Calculated properties

Formula; Symmetry; Case; Theory; Remark; Result
gas-phase reaction Li(NEtMe) → Li + NEtMe; -; -; PBE0-D3(BJ); -; "interatomic distance from lithium to the nitrogen atom of the leaving ligand in the reactant 1.744 Å; total bond order to the leaving ligand (Wiberg-Mayer analysis) 0.28; relaxed force constant of the breaking bond 179 N/m; Bader charge of the leaving ligand in the reactant -0.90 e; electronic bond dissociation energy without fragment relaxation 230 kJ/mol"
gaseous PbCl3; -; name: lead trichloride; binary-encounter-Bethe (BEB) theory on Hartree-Fock orbitals with an ωB97M-V threshold; "not checked against measurements; too low, as an outer core shell is left out"; "total EI cross section (12 eV) 0.159 Å²; total EI cross section (15 eV) 1.60 Å²; total EI cross section (20 eV) 4.91 Å²; total EI cross section (30 eV) 9.09 Å²; total EI cross section (50 eV) 12.2 Å²; total EI cross section (70 eV) 12.7 Å²"
gas-phase EI fragmentation H2NCH2CH2NH2 + e⁻ → [CH2NH2]⁺ + CH2NH2 + 2e⁻; -; parent molecule: ethylenediamine; B2GP-PLYP-D3(BJ)//ωB97X-D3(BJ); this method's mean absolute error is over its lab check's limit; thermochemical onset at 0 K 9.32 eV
gas-phase reaction GaMeCl2 → GaMeCl + Cl; -; -; r2SCAN-D4//PBE0-D3(BJ); not checked against measurements; ΔH_diss(298 K) of the bond 421.8 kJ/mol
C in place of N at the 180° domain wall on (10-10) in wurtzite AlN; -; the zigzag inversion boundary IDB*, at -2% biaxial strain across the polar axis, charge -1, one defect per 92 Å² of wall, wall moving held flat; PBEsol on r2SCAN+rVV10 geometries; not checked against measurements; domain-wall propagation barrier in the absence of the defect, at equal wall area 3.561 eV
an adatom of S on free-standing monolayer MoS2 (2H) under 2% biaxial tension; -; -; r2SCAN+rVV10; not checked against measurements; binding energy of the free neutral atom to the sheet (positive if bound) 2.06 eV
bare Mo(110); -; "surface Mo atom (bonded to 10 Mo, and to Cl of the adsorbate; 0.1 Å above the adsorbate-free surface's top heavy atom; one of 7 alike) beside the adsorbed product of the step MoCl4* → MoCl3* + Cl* (earlier: MoCl5 dissociates at its bond to Cl), coverage 0.89 per nm²"; RPBE ΔSCF on r2SCAN+rVV10 geometries; "its lab check passed, but had no case like this; the product may have lower forms"; "Mo 3d5/2 XPS peak position on a Fermi-referenced binding-energy scale calibrated with one measured line 227.73 eV; XPS chemical shift of Mo 3d5/2 from the substrate component -0.16 eV"
the gas-phase reaction GaH2Et → GaH + C2H6; -; -; r2SCAN-D4//PBE0-D3(BJ); not checked against measurements; enthalpy of activation at 298 K (one step) 200.3 kJ/mol
supported Ag_5 cluster on a single layer of WS2; -; lowest-energy isomer identified, without surface reaction; r2SCAN+rVV10; "this method missed its lab check; the flat form isn't level"; "−E_form per atom of the adsorbed cluster, relative to isolated adatoms (positive = stable) 1.04 eV; E_detach (one atom to an isolated adatom) 1.41 eV; formation energy per atom relative to the bulk metal 1.42 eV; average binding energy per atom of the supported cluster, free-atom reference (positive = bound) 1.75 eV; energy required to break up into separate 3- and 2-atom clusters on the surface 1.70 eV"
gallium zinc oxide (amorphous, 2 Ga per 1 Zn); -; O atom (bonded to 3 Ga at 1.85 to 2.07 Å), melt-quench model no. 2, without defects; HSE06 on r2SCAN geometries; "such values missed their lab check; a learned potential made the glass"; ¹⁷O QCC (C_Q) 4.02 MHz
MgO (magnesium oxide); Fm-3m, #225; Ce_Mg defect; DD-RSH-CAM; -; "distance between Ce and its nearest neighbor O in the +2 charge state 2.17 Å; Ce off-site displacement, q = +2 0.00 Å; distance between Ce and its nearest neighbor O in the +1 charge state 2.26 Å; Ce off-site displacement, q = +1 0.00 Å; distance between Ce and its nearest neighbor O in the 0 charge state 2.28 Å; Ce off-site displacement, q = 0 0.00 Å"
diamond cubic Si; Fd-3m; interstitial Nb, in its lowest form at each charge; DFT-HSE06; -; "defect relaxation volume for q = 0 7.1 Å3; slope of the defect formation energy versus biaxial strain in the (001) plane (tensile positive) for charge state 0 -55 meV/%; dE_f/dε for uniaxial stress ∥ [110] (ε > 0 in tension, q = 0, min. over orientations) -31 meV/%; strain sensitivity of the defect formation energy under [110] uniaxial tensile stress, signed maximum over orientations (q = 0) -21 meV/%"
dissociative electron attachment to gas-phase SeOF yielding O⁻ and SeF; -; -; B2GP-PLYP-D3(BJ)//ωB97X-D3(BJ); not checked against measurements; thermochemical onset at 0 K 2.92 eV
interstitial O2 molecule in 1:4:1 amorphous In-Ga-Zn oxide (ratio In:Ga:Zn); -; referenced to O2 gas with the Fermi level at the bottom of the conduction band, in the configuration beside a void that for defect charge 0 is triplet O2, one oxygen atom bonded to no metal and the other to indium at 2.62 Å; DFT-HSE06; "a learned potential made the glass; not checked against measurements, and a related check on crystals missed; without dispersion; one site in one model; includes a lasting rearrangement of the glass"; formation energy of the defect in the 0 charge state 1.71 eV
interfacial Si in the Rh(111)/bcc-Ta(110) coincidence-lattice supercell; -; substituting on the most compressed Rh site, one solute atom per 0.75 nm², matched at 6:5 surface cells, rotated by 19.5°, Ta strained by -0.4% and -2.4%; DFT-r2SCAN; "not checked against measurements; an idealized interface, with no sites tried inside the Ta"; segregation energy relative to a substitutional site in bulk Rh (negative = favorable segregation) 0.06 eV
clean RuAl(110); -; "I atom (bonded to Hf, and to 2 Ru of the surface; one of 2 alike) of intact adsorbed HfI4, coverage 1.00 × 10¹⁴ cm⁻²"; r2SCAN ΔSCF on r2SCAN+rVV10 geometries; "its lab check passed, but had no case like this; partly dissociated, with a bond stretched by over 18%"; I 3d5/2 XPS peak position on a Fermi-referenced binding-energy scale calibrated with one measured line 619.86 eV
gas-phase reaction HfI4 + SiH(OSiH3)3 → HfHI3 + SiI(OSiH3)3; -; "second reactant: a molecular model of a hydride; surface modeled: silica"; transition-state theory with Eckart tunneling on ωB97M-V//ωB97X-D3(BJ); "not checked against measurements; another of the model's groups binds in the highest saddle, which may lie too low"; "log10 of the fraction of collisions leading to reaction at 100 °C (high-pressure limit) -14.9; log10 of the fraction of collisions leading to reaction at 200 °C (high-pressure limit) -13.1; log10 of the fraction of collisions leading to reaction at 300 °C (high-pressure limit) -12.0; log10 of the fraction of collisions leading to reaction at 400 °C (high-pressure limit) -11.2"
Ge(100)(2×1) with two H atoms per dimer (one on each Ge); -; etch step (*Ge)2(*GeH)GeH + H2O(g) + H2O(g) → (*Ge)(*GeH)GeH(OH) + *GeH + H2O(g) (H2O breaking the Ge-Ge back bond, with a second H2O as the proton's relay), in-plane cell area of 1.28 nm²; transition-state theory on HSE06-D3(BJ)//r2SCAN+rVV10; r2SCAN+rVV10 missed its lab check on barriers; "common logarithm of the rate coefficient in s⁻¹ for crossing the barrier from the adsorbed state at 25 °C -22.3; common logarithm of the rate coefficient in s⁻¹ for crossing the barrier from the adsorbed state at 250 °C -8.5; common logarithm of the rate coefficient in s⁻¹ for crossing the barrier from the adsorbed state at 600 °C -1.3"
step in which adsorbed N2H4 and adsorbed F react to give adsorbed NH2NH and adsorbed HF on Rh(111); -; -; harmonic transition-state theory on r2SCAN+rVV10//rev-vdW-DF2; "the same calculation in rev-vdW-DF2 missed its lab check on barriers; a lower minimum lies just before the saddle; the slab's lower magnetic state isn't used"; "lg(kf/s⁻¹) at 200 °C, site-normalised, unit coverages 11.3; lg(kf/s⁻¹) at 300 °C, site-normalised, unit coverages 11.6; lg(kf/s⁻¹) at 400 °C, site-normalised, unit coverages 11.7"
bare Cu(110); -; recoil ejection of Cu from the surface, kick along the outward normal to the Cu atom, which has 11 Cu-Cu bonds to the surface and lies 1.14 Å below the highest atom, 0.72 nm² cell at 0 K; r2SCAN molecular dynamics; "this method missed its lab check on differences between elements' cohesive energies; may be off, as the trajectory didn't conserve energy well; it probably has to squeeze past another atom"; "threshold recoil energy 5.77 eV; ratio of threshold recoil energy to frozen-atom removal energy 1.16"
Zn adatom on a free-standing 1T-PtS2 monolayer with a nearest-neighbour S divacancy across the layer, one vacancy in the top and one in the bottom face; -; at the preferred binding site; r2SCAN+rVV10; -; "out-of-plane distance from the centre plane of the sheet 1.40 Å; Zn Bader charge 0.87 e; Hirshfeld magnetic moment of Zn 0.00 μ_B; total magnetic moment 0 μ_B; distance of closest approach between Zn and S atoms 2.20 Å; distance of closest approach between Zn and Pt atoms 2.43 Å"
AlSb; F-43m; interstitial N, with the pure elements as reservoirs; rev-vdW-DF2 with HSE06 band edges; "a lower state may be missing; not checked against measurements"; "formation energy with the Fermi level at midgap 1.24 eV; q minimizing the formation energy E_f(q) at EF = Eg/2 above the VBM -1 e"
bare W(110); -; "MoOCl4 adsorbed on a full inhibitor layer of acetic acid (bound by AcOH → C2H3O2* + ½ H2; 7.4 per nm²), less one molecule per cell,, 1.48 nm² cell, gas at 10 Pa"; transition-state theory on optB88-vdW//r2SCAN+rVV10; "not checked against measurements; each molecule is taken to wait as the bound ion; the adsorbed precursor is ionized, so this holds only at about one per cell; with estimated vibrations"; log₁₀ of the equilibrium fractional surface coverage of the undissociated molecule at 400 °C, reactions excluded 0.0
gas-phase dissociation SiCl2(SMe2) → SiCl2 + Me2S; -; -; B2GP-PLYP-D3(BJ)//ωB97X-D3(BJ); not checked against measurements; dissociation energy at 0 K 0.79 eV
wurtzite GaN; P63mc; O migration by the interstitial mechanism, path: the lowest for long-range travel within one plane, charge 0; DFT-HSE06; not checked against measurements; barrier height for migration 2.17 eV
Al(CH3)3(ads) on Al3Ta(110) with Al termination; -; -; detailed balance with unit sticking on rev-vdW-DF2; "this method missed its lab check on binding energies; some starts fell apart, so it may be short-lived"; "log10 of the desorption rate constant in s⁻¹ at 200 °C 6.5; log10 of the desorption rate constant in s⁻¹ at 300 °C 8.5; log10 of the desorption rate constant in s⁻¹ at 400 °C 9.9"
β-silicon nitride; -; C_i defect, total spin moment of 1 μB in the +1 charge state and 2 μB in the 0 charge state, with a metastable structure in the 0 charge state; DFT-r2SCAN; "from an extrapolated curve; such barriers missed their lab check, and real ones can be far lower"; classical barrier for electron capture at charge state +1 (configuration-coordinate diagram) 0.01 eV
the first transition state in the aqueous cleavage of the Si-O bond of Si(OH)3-OPO(OH)2 (a cluster model of phosphosilicate glass) by water (helped by H3PO4); -; "3 further explicit waters, etchant at 1 mol/L, associative path; at this point: Si-O forms"; B3LYP-D4/C-PCM; -; "interatomic distance r(Si-O) for the bond to the departing group 1.678 Å; unsigned wavenumber of the imaginary mode 109 cm⁻¹; length of the forming Si–O bond 2.255 Å; attack angle relative to the bond to the leaving group 80 °"
gas-phase ion-pair formation e⁻ + GaMe2(SMe) → GaMe2⁺ + SMe⁻ + e⁻; -; -; B2GP-PLYP-D3(BJ)//ωB97X-D3(BJ); not checked against measurements; thermochemical onset at 0 K 7.74 eV
a shorted capacitor of polar (Pca21) Hf0.5Zr0.5O2 (111) between Ru(0001) electrodes; -; 6 cation planes thick, ordered alloy, hcp Ru strained to fit the film, abrupt single-domain model, polarization counted from cubic fluorite, with Y in place of all the outermost cations and 1/2 O removed for each outermost cation at its top interface; LDA on r2SCAN+rVV10 geometries; not checked against measurements; "difference in average electron barrier height of the two interfaces (polarization up minus down) -0.33 eV; energy asymmetry between the polar states, E(Pup) − E(P_down) -0.16 J m-2"
reaction Ta(N(CH3)2)2(NH)* + H* → Ta(N(CH3)2)(NH)* + HN(CH3)2* on N-terminated ε-TaN(10-11); -; -; harmonic transition-state theory on rev-vdW-DF2; "this method missed its lab check on barriers; the saddle is only one stage's, and another may be higher; DFT didn't follow the whole path"; "lg(kf/s⁻¹) at 200 °C, site-normalised, unit coverages -13.3; lg(kf/s⁻¹) at 300 °C, site-normalised, unit coverages -8.5; lg(kf/s⁻¹) at 400 °C, site-normalised, unit coverages -5.2; log10 kb (s⁻¹ per site, unit coverages) at 300 °C 3.3"
amorphous SiO2 surface with an OH density of 4.1 nm⁻²; -; "reaction Ru(tmm)(CO)3 → Ru(tmm)(CO)2* + CO (Ru(tmm)(CO)3 = tricarbonyl(trimethylenemethane)ruthenium) at a full inhibitor layer of tris(dimethylamino)(methyl)silane (bound by SiMe(NMe2)3 + H* → SiC5H15N2* + C2H7N; 1.4 per nm²), supercell area of 1.45 nm²"; HSE06-D3(BJ)//r2SCAN+rVV10; "not checked against measurements; one patch of a glass that a learned potential made; the slab has a lower form"; "apparent barrier (transition state vs. separated reactants) 1.29 eV; ETS − EIS, with the adsorbed state as initial state (IS) 1.98 eV; change in transition-state energy on inhibition, inhibited minus uninhibited, most favourable site on each surface 0.35 eV; reaction energy from the separated reactants to the adsorbed products 1.23 eV; ΔE, separated reactants → separated products 0.93 eV"